DFT results

HSE run on monoclinic HfO2, fluorine incorporated on the oxygen sublattice next to titanium incorporated on the hafnium sublattice, charge -1, spin 1, on the O site with 3 Hf at a mean 2.08 Å, about C1 symmetry, nucleus: Hf with 7 O at 2.06 to 2.25 Å, 4.0 Å from the atom with the most spin finished: net spin on the atom (in its Voronoi cell) = 0.004 electrons, net d spin on the atom (in its PAW sphere) = 0.004 electrons